DFT-r2SCAN run on 2H-MoS2, F_S–N_S, 2H polytype, at the measured lattice, charge 0, C3v symmetry, local vibrational mode: the 2nd highest of 3, 2-fold degenerate finished: fractional contribution of the defect's nitrogen atom to the kinetic energy of the mode = 0.92, mode KE fraction on one Mo at 1.97 Å from defect N (max. of 3 values) = 0.02, kinetic energy fraction of the mode localized on the 2nd largest contributor of the 3 Mo neighbors at 1.97 Å from the defect N = 0.02, squared amplitude of the normalised mass-weighted eigenvector on a Mo atom 1.97 Å from the defect N, 3rd largest of 3 such values = 0.02
DD-RSH-CAM run on ordered InAs0.25P0.75 in P-43m, Pt_i center, ordered alloy (remark: a lower state may be missing; spin-orbit coupling matters here, and is left out; less sure for a partly filled d or f shell; this method missed its lab check) finished: transition level ε(+1/0) measured from the VBM = 0.33 eV, transition level ε(+1/0) measured down from the CBM = 0.85 eV
PBEsol on HSE06 geometries run on Si, S_Si–H_i, charge 0, spin 1/2, about C3v symmetry, nucleus: S with 3 Si at 2.33 to 2.34 Å, part of the defect, 2.33 Å from the atom with the most spin (remark: the cell is far too small for this state) finished: ³³S quadrupolar coupling constant C_Q = 22.2 MHz, local spin population from Voronoi analysis = 0.040 electrons
r2SCAN on r2SCAN+rVV10 geometries run on Ta2O5 glass, one Ne atom, at one cell's bottleneck, in a ring of 5 Ta and 5 O atoms, centred 1.49 Å from the nearest atom of the undisturbed glass, closest contact Ne to O 2.24 Å (remark: not checked against measurements; a learned potential made the glass; bonds of the glass change; the barrier is only a lower bound for its path; the top is approximate, as no saddle converged) finished: overall permeation barrier along the optimal minimum-energy path (MEP) through the glass, referenced to the isolated gas species = 1.74 eV, energy barrier for diffusion along the easiest path through the glass (highest point minus lowest-energy site) = 1.82 eV
DFT-HSE06 run on GaAs, Si_As–V_As, charge +1, spin 1/2, about Cs symmetry, nucleus: As with 4 Ga at 2.45 to 2.48 Å, 2.46 Å from the atom with the most spin, mean of 2 alike (remark: this charge is never the stable one; the isotropic part lacks core polarization; in a test radical the isotropic part was over 25% off the all-electron value) finished: Fermi contact hyperfine constant of ⁷⁵As = 28.9 MHz, ⁷⁵As anisotropic hyperfine constant b (A∥ = a + 2b) = 13.0 MHz
transition-state theory on rev-vdW-DF2//r2SCAN+rVV10 run on clean (110) surface of InAs, reaction H2Se(g) → SeH* + H* (dissociative adsorption; SeH goes to the In atom and H to the As atom) at two bonded surface atoms (bare In and bare As), 1.57 nm² simulation cell (remark: r2SCAN+rVV10 missed its lab check on barriers) finished: log10 of the rate in s⁻¹ per unoccupied site for gas-phase reactant at 1 Torr crossing the barrier at 400 °C = 2.0, log10 of the rate in s⁻¹ per unoccupied site for gas-phase reactant at 1 Torr crossing the barrier at 550 °C = 2.1, log10 of the rate in s⁻¹ per unoccupied site for gas-phase reactant at 1 Torr crossing the barrier at 700 °C = 2.2, log10[k(400 °C)/s⁻¹], starting from the adsorbed state = 7.5, log10[k(550 °C)/s⁻¹], starting from the adsorbed state = 8.5, log10[k(700 °C)/s⁻¹], starting from the adsorbed state = 9.2
optB88-vdW//rev-vdW-DF2 run on reaction Al(N(CH3)2)2* → Al(N(CH3)2)* + N(CH3)2* on Al/Rh-terminated RhAl(110) precovered with 11.9 Al per nm², periodic surface cell of 1.01 square nanometres (remark: the same calculation in rev-vdW-DF2 missed its lab check on clean surfaces' barriers) finished: activation energy from the adsorbed reactant = 0.87 eV, reverse activation barrier from the separately adsorbed products = 1.02 eV, transition-state energy relative to that on the clean surface, both referenced to the gas phase = 0.43 eV
PBEsol on r2SCAN+rVV10 geometries run on Ruddlesden-Popper Sr5Ti4O13 with 2 Ba for Sr in 2 formula units, lowest arrangement found, stress-free, space group Cm, the ideal Ruddlesden-Popper cell's axes a ≤ b (remark: not checked against measurements) finished: a-axis Born effective charge averaged over the Sr atoms = 2.46 e, mean strontium dynamical effective charge along the b axis = 2.46 e, mean Sr Born charge Z* parallel to the c axis = 2.75 e, a-axis Born effective charge averaged over the Ba atoms = 2.82 e, mean barium dynamical effective charge along the b axis = 2.82 e, mean Ba Born charge Z* parallel to the c axis = 2.45 e
rev-vdW-DF2 run on pristine (100) facet of Cu, ordered monolayer of the phosphonic acid C12H24F3O3P (R-PO(OH)2 → RPO3H* + ½ H2, R = 12,12,12-trifluorododecyl), grafting density 3.94 molecules/nm², 1 per simulation cell (remark: this kind of calculation missed its lab check; such changes were mostly too negative) finished: work function shift ΔΦ on coating = -0.03 eV
PBEsol ΔSCF on r2SCAN+rVV10 geometries run on bare β-Ga2O3(010), Hf atom (bonded to 4 N, and to 2 O of the surface) of intact adsorbed Hf(NMe2)4, coverage 0.73 per nm² (remark: its lab check passed, but had no case like this; the surface is metastable, as it has a lower form; partly dissociated, with a bond stretched by over 18%; its calibration, in a metal, may not carry over; a bond of the surface opens; less sure for a transition metal in a compound) finished: Hf 4f7/2 core-level binding energy (CLBE, from the surface's pre-adsorption vacuum level, aligned to one measured peak) = 21.94 eV
HSE06 on r2SCAN geometries run on amorphous InGaO_x (In/Ga = 1/2), In atom (with a share of the trapped electrons; neighbours O at 2.16, 2.23, 2.31, 2.31 and 2.51 Å; nearest metal Ga at 2.61 Å; 3.75 Å from the defect) at interstitial H (charge -1; as a hydroxyl; nearest metals Ga at 2.3 Å, In at 2.5 Å, In at 2.5 Å, In at 2.8 Å and Ga at 3.1 Å) (remark: such values missed their lab check, which had only other elements; a learned potential made the glass; metals trap two of the electrons, and in HSE06 such forms are almost never as stable as charge +1; includes a lasting rearrangement of the glass) finished: C_Q(¹¹⁵In) = -276 MHz, EFG asymmetry parameter η = 0.81
r2SCAN+rVV10 run on Ge(111), with one H on each top Ge atom, etch step (*Ge)SiCl3 + HCl(g) → *GeH + SiCl4(g) (HCl breaking the last Si-Ge back bond), 1.25 nm² cell (remark: its k-points omit Γ, so the gap may be too wide) finished: vacuum-aligned HOMO level of the starting slab = -4.97 eV, slab LUMO energy vs. vacuum before the reaction step = -3.48 eV, highest occupied eigenvalue of the reacted slab, referenced to the vacuum level, with no gas-phase products present = -4.69 eV
rev-vdW-DF2 run on bare Au(111), ordered monolayer of the thiol C6H5F9S (R-SH → RS* + ½ H2, R = 1H,1H,2H,2H-perfluorohexyl), 3.43 molecules per nm², 1 per cell (remark: this kind of calculation missed its lab check; without the metal adatoms that real thiolates bind; without the herringbone reconstruction) finished: molecular layer thickness, taken as the vertical distance from the uncoated surface's top atom to the layer's top atom, H not counted = 9.1 Å
ωB97M-V/SMD//B3LYP-D4 run on Ge–Si bond oxidation by peracetic acid in water (GeH(SiH3)2–SiH3 cluster model of SiGe), +3 explicit H2O, 1 M etchant, 1-step oxidation (remark: this method missed its lab check; the change with temperature is unreliable; ωB97M-V's barriers for Ge and SiGe are far above those from measured etch rates) finished: log10(k_Eyring/s⁻¹) per bond at 80 °C with 1 mol/L etchant = -4.5
DFT-r2SCAN run on amorphous GaZnO_x (Ga/Zn = 5/1), O atom (bonded to 3 Ga; 2.48 Å from the defect) at an O vacancy holding two H (charge 0; as two H on metals; the missing O was bonded to 3 Ga; nearest metals Ga at 1.7 Å, Ga at 1.9 Å, Ga at 2.0 Å, Ga at 3.2 Å and Zn at 3.2 Å) (remark: not checked against measurements; a learned potential made the glass; includes a lasting rearrangement of the glass; with the core hole its sign may differ) finished: initial-state chemical shift of the O 1s binding energy from its mean in the defect-free film = -0.21 eV, initial-state chemical shift of the O 1s XPS binding energy from the same atom's defect-free value = -0.55 eV
DFT-r2SCAN run on TiSi2 in Fddd, Ca migration by the vacancy mechanism, on Si's site, paired with a vacancy of Si, axes a < b < c finished: QTAIM (Bader) net atomic charge of Ca at the saddle point = 1.05 e, Ca magnetic moment at the saddle point = 0 μ_B, V_rel (saddle point) = 15.9 Å3, nearest calcium-titanium distance at the transition state = 2.69 Å, nearest calcium-silicon distance at the transition state = 2.75 Å